DFT results

Formula & Space group & Case & Functional & Remark & Result \\
\hline
rock-salt AlN doped with 2.08 at.% B (cation basis) & - & fully relaxed Al$_{47}$BN$_{48}$ supercell, one special quasi-random structure & GGA-PBEsol & the same calculation in r2SCAN+rVV10 missed its lab check & total energy relative to the wurtzite structure 236.5 meV per formula unit \\
Si-for-Hf substitution at the (010)-plane 180° ferroelectric domain wall in o-phase (Pca2_1) Hf$_{0.5}$Zr$_{0.5}$O$_2$ & - & with the tetragonal pattern kept and the polar layers in register, cations ordered in planes that alternate along c, at +1% biaxial strain across the polar axis, charge 0, defect at (0, 0, 0) of the non-polar parent's cell, one defect per 53 Å² of wall, wall moving with oxygen staying in its cation tetrahedron & HSE06 on r2SCAN+rVV10 geometries & not checked against measurements; the defect partly reverses its neighbours; the wall slides freely from some places & overall energy barrier for the domain wall to pass the defect, easier direction 0.901 eV; ΔE$_{barrier}$ for the DW to pass the defect, overall, harder direction 0.902 eV \\
sinoite (Si$_2$ON$_2$) & - & vanadium at the Si position & HSE06 hybrid DFT & this method missed its lab check on levels & zero-phonon line energy E$_{ZPL}$ for capture of a hole by the defect with charge -1 3.30 eV; E$_{rel}$ (h⁺ capture at q = -1) 0.93 eV; average vibrational quantum for hole capture by a center of charge -1 105 meV; Huang–Rhys factor (lower bound) for hole capture in the -1 charge state 8.8; classical barrier for nonradiative hole capture in charge state -1 1.53 eV; vertical emission energy for radiative hole capture by the -1 state 2.38 eV \\
P21/c monoclinic phase of Hf$_{0.5}$Zr$_{0.5}$O$_2$ with Al dopants at 6.25% of cation sites and charge-neutralizing O vacancies at 1.56% of sites & - & polar-phase (001) in-plane lattice, ε$_∥$ = -3%, this phase in its lowest-energy epitaxial orientation, single quasirandom Hf$_{15}$Zr$_{15}$Al$_2$O$_{63}$ supercell & r2SCAN+rVV10 & - & V per cation 33.06 Å³; (σ$_{xx}$ + σ$_{yy}$)/2 with z along the plane normal, tensile positive -12.6 GPa \\
W & Im-3m & suspended 1.7 nm diameter [100]-oriented nanowire, 45 atoms/cell & RPBE on rescaled r2SCAN geometries & this method missed its lab check on elements' work functions & electron work function 4.14 eV \\
rock-salt AlN doped with 16.7 at.% B (cation basis) & - & fully relaxed Al$_{40}$B$_8$N$_{48}$ supercell, one special quasi-random structure & r2SCAN+rVV10 & this method missed its lab check & total energy relative to the wurtzite structure 428.5 meV per formula unit \\
gas-phase dissociative ionization e⁻ + MoEtCl3 → MoCl3⁺ + C2H5 + 2 e⁻ & - & - & B2GP-PLYP-D3(BJ)//ωB97X-D3(BJ) & not checked against measurements & thermochemical threshold at 0 K 11.15 eV \\
N dangling bond (backed by three Ga) with added H near the interface of Al2O3 on GaN(0001) & - & d = 1.2 Å into GaN, interface 2: N-polar GaN(000-1)/Al$_2$O$_3$ & r2SCAN meta-GGA & one site in one model; shallow levels aren't counted; a lower structure may be missing & lowest-energy charge state over the entire GaN bandgap 0.00 e \\
the reaction SiBr3I* → SiBr3* + I* on Si-terminated TiSi(210) (axes b < c < a) & - & - & r2SCAN+rVV10//rev-vdW-DF2 & not checked against measurements & ΔE of reaction with adsorbates at infinite separation -1.85 eV \\
SrCa$_2$In$_2$Ge & Cmcm & r²SCAN geometry, a < b < c setting & HSE06 hybrid DFT & - & areal ballistic conductance for transport normal to the (001) plane 0.106 ×10¹⁵ S/m²; areal ballistic conductance for transport normal to the (100) plane 0.381 ×10¹⁵ S/m²; areal ballistic conductance for transport normal to the (010) plane 0.0962 ×10¹⁵ S/m²; areal ballistic conductance for transport normal to the (110) plane 0.357 ×10¹⁵ S/m²; areal ballistic conductance for transport normal to the (101) plane 0.361 ×10¹⁵ S/m²; areal ballistic conductance for transport normal to the (011) plane 0.114 ×10¹⁵ S/m² \\
gas-phase reaction S(NMe2)2 → SH(NMe2) + MeN=CH2 & - & - & CCSD(T)//PBE0-D3(BJ) & not checked against measurements & enthalpy of reaction at 298 K 53.8 kJ/mol \\
Al-doped Si$_3$Ge (P-4m2, 1.56% of Ge sites substituted, 1.9×10²⁰ cm⁻³) & - & ordered alloy, periodic dopants in charge state q = 0, undoped lattice parameters from r2SCAN, w/o SOC & r2SCAN meta-GGA & the same calculation in HSE06 missed its lab check & hole optical mass 0.322 m₀; Drude plasma frequency 0.899 eV \\
fully strained (unrelaxed in-plane) epitaxial Mg layer on Zr(0001) & - & - & rev-vdW-DF2 & the same calculation in r2SCAN+rVV10 missed its lab check on wetting & formation energy per atom of monolayer 1 relative to the unstrained bulk metal (negative = wetting) -0.43 eV; incremental formation energy per atom of layer 2 vs. unstrained bulk metal -0.09 eV; incremental formation energy per atom of layer 3 vs. unstrained bulk metal -0.05 eV; surface energy change Δγ at 1 ML, with the film metal referenced to its bulk -0.78 J m-2; per-atom atomization energy of the first adsorbed monolayer, to free atoms and the bare substrate 1.80 eV; first-monolayer subsurface energy relative to the surface overlayer, per atom (negative if burial is favoured) 0.77 eV \\
P21/c monoclinic phase of HfO$_2$ with La dopants on 9.38% of cation sites and P co-dopants on 9.38% & - & fully relaxed Hf$_{26}$La$_3$P$_3$O$_{64}$ supercell, one special quasi-random structure & r2SCAN+rVV10 & - & O effective coordination number 2.7; average length of bonds to O 2.013 Å \\
the reaction Al(CH3)2F* → Al(CH3)2* + F* on Ru(0001) & - & - & harmonic transition-state theory on r2SCAN+rVV10//rev-vdW-DF2 & the same calculation in rev-vdW-DF2 missed its lab check on barriers; only an estimate, as no saddle converged; a reactant or product has no intact minimum & log10 of the reverse reaction rate per site in s⁻¹ at unit coverages and 300 °C 12.0 \\
gaseous ZrMe(OMe) & - & name: methoxo(methyl)zirconium & binary-encounter-Bethe (BEB) theory on Hartree-Fock orbitals with an ωB97M-V threshold & not checked against measurements; Hartree-Fock's electronic state may differ from DFT's; a ground state's spin is unsure & total ionisation cross section σ$_{ion}$ for 8 eV electrons 0.614 Å²; total ionisation cross section σ$_{ion}$ for 10 eV electrons 1.39 Å²; total ionisation cross section σ$_{ion}$ for 12 eV electrons 2.27 Å²; total ionisation cross section σ$_{ion}$ for 15 eV electrons 3.79 Å²; total ionisation cross section σ$_{ion}$ for 20 eV electrons 6.44 Å²; total ionisation cross section σ$_{ion}$ for 30 eV electrons 9.92 Å² \\
a free-standing (-111) film of 6 cation layers cut from monoclinic (P21/c) HfO2 & - & 2×1 cell, bare, doped with 1 Si for Hf per 87 Å² cell, dopants in the middle layers & r2SCAN+rVV10 & not checked against measurements & energy to dissolve Si, consuming low cristobalite and producing monoclinic HfO$_2$ 2.314 eV per Si; doping-induced change in vacuum-level offset (absolute value) 0.24 eV \\
electron-attachment-induced cleavage of vapor-phase PbI$_3$ into neutral PbI$_2$ and the atomic iodine anion & - & - & r2SCAN-D4//ωB97X-D3(BJ) & not checked against measurements & thermochemical threshold at 0 K -2.24 eV \\
SiO$_2$/Si(001) interface (model 2) & - & Si dangling bond (backed by three Si, a centre of the Pb family) near the interface, 1.2 Å into the Si from interface 2, total charge 0, reaction: Si-H + H2O → Si-OH + H2 & r2SCAN+rVV10 & one path at one site in one model; a route with other bond changes is lower; not checked against measurements & E$_{TS}$ − [E(neutral passivated site) + E(H$_2$O, gas)] 1.93 eV \\
reaction HMe-amd* → Me-amd* + H* on Ni/Si-terminated NiSi(111) & - & HMe-amd: N,N'-dimethylacetamidine, Me-amd: N,N'-dimethylacetamidinate & RPBE//rev-vdW-DF2 & not checked against measurements & ΔE of reaction with adsorbates at infinite separation -0.48 eV \\
CuAl2 & I4/mcm & Ag migration by the vacancy mechanism, on Al's site, paired with a vacancy of Al, rich limits set by the pure elements or spontaneous vacancies, ignoring other compounds & r2SCAN meta-GGA & this method missed its lab check; diffusion in real samples may be far faster & activation energy of diffusion with equilibrium vacancies, Cu-rich 1.59 eV; activation energy of diffusion with equilibrium vacancies, Al-rich 1.83 eV \\
non-crystalline In–Ga–Zn oxide with [In]:[Ga]:[Zn] = 2:1:1 & - & In atom (bonded to 6 O; 2.54 Å from the defect) at interstitial H (charge +1; as a hydroxyl; nearest metals Ga at 2.4 Å, In at 2.5 Å, Zn at 2.6 Å, In at 2.6 Å and Zn at 3.0 Å) & HSE06 on r2SCAN geometries & such values missed their lab check, which had only other elements; a learned potential made the glass; the sign means little, as η is near 1 & quadrupole coupling constant C_Q of ¹¹⁵In 220 MHz \\
hydrogen-passivated Si$_{0.5}$Ge$_{0.5}$(100)-(2×1) surface with a single H on every dimer atom & - & reaction Ru(tmm)(CO)3 → Ru(tmm)(CO)2* + CO (Ru(tmm)(CO)3 = tricarbonyl(trimethylenemethane)ruthenium), simulation cell cross-section 1.22 nm² & r2SCAN+rVV10 & one random arrangement of the alloy & d$_{TS}$(Ru–C) of the bond cleaved in the reaction 2.71 Å; lower limit of the transition-state imaginary frequency 126 cm^-1 \\
aqueous cleavage of the Si-H bond of Si(OSiH3)(SiH3)2-H (a cluster model of silicon's native oxide) by F⁻ & - & associative pathway, 3 additional explicit waters, etchant concentration 1 mol/L & PBE0-D3(BJ)/SMD//B3LYP-D4 & this method missed its lab check; the change with temperature is unreliable & common logarithm of the transition-state theory (TST) rate per bond per second in 1 molar etchant at 80 °C -0.8 \\